Computed values

1. gas-phase reaction MoO2Br2 + SiH(OSiH3)3 → MoO2(Si(OSiH3)3)Br + HBr, second reactant: a molecular model of a hydride; surface modeled: silica: ωB97X-D3(BJ) (remark: a species has a lower, rearranged form) Mo-Si distance (new bond in the first product) 2.54 Å, Mo-Si Mayer bond order (new bond in the first product) 0.84, Hirshfeld charge on the Mo in the first product 0.73 e